{"formula": "Ca3PdP2", "sg": "No. 62", "xc": "r2SCAN", "total magnetic moment per atom [μB per atom]": 0.00}
{"formula": "CaHf(BO3)2(10-14) surface", "sg": "No. 148", "case": "atoms: as cut", "xc": "r2SCAN+rVV10", "E_vac − E_VBM (semilocal DFT) [eV]": 7.41, "electron affinity at the semilocal level [eV]": 1.69}
{"formula": "polar orthorhombic hafnia", "sg": "No. 29", "xc": "r2SCAN+rVV10", "total magnetic moment per atom [μB per atom]": 0.00}
{"formula": "ZnBeSe2", "sg": "No. 122", "xc": "r2SCAN+rVV10", "elongation of the equilibrium morphology": 1, "flatness of the equilibrium crystal habit": 1.015, "dominant facet family's share of the equilibrium crystal shape (ECS) area [%]": 67, "average surface energy γ_avg of the Wulff particle [J m⁻²]": 0.62, "E_f of a 5 nm nanoparticle [eV per atom]": -0.777, "sphericity of the Wulff shape": 0.90}